First-principles data

HSE06 hybrid DFT run on diamond cubic silicon, defect pair of a substitutional bismuth atom and a substitutional indium atom (remark: shallow levels aren't counted) finished: charge state stable across the entire band gap = 0 e
HSE06 hybrid DFT run on diamond-cubic Ge (Fd-3m), N on Ge's site next to N on Ge's site (remark: shallow levels aren't counted) finished: charge state stable across the entire band gap = 0 e